Computed values

We ran r²SCAN+rVV10 on the (10-10) facet of K3P (P63/mmc, hexagonal) (terminated by half a plane of K, with K2P beneath) and found that its displacement of surface potassium atoms away from the middle of the slab is 0.01 Å.
We ran DFT-r2SCAN on InAlN2 (Pna21) and found that its calculated min. direct gap is 2.04 eV. Experimentally, Al0.5In0.5N (alloy, wurtzite, P63mc) has an optical gap of 2.56 eV (film, sputtered on sapphire, degenerate n-type 10^20-10^21 cm-3, Burstein-Moss shifted).
We ran DFT-r2SCAN on the (101) facet of SrIn2O4 (Pnma, orthorhombic) (terminated by O (out of InO), with O, In (out of InO) and Sr beneath) and found that its E − E_VBM of occupied surface states is 0.99 eV, its offset of the empty surface band minimum below the bulk CBM is 0.30 eV and its isotropic surface stress f (tensile positive) is 0.9 N/m.
We ran r²SCAN+rVV10 on the (001) facet of AgAl5Se8 (P-42m, tetragonal) (terminated by half a plane of Ag, with 2 Se beneath) and found that its surface energy per unit area is 0.37 J/m^2.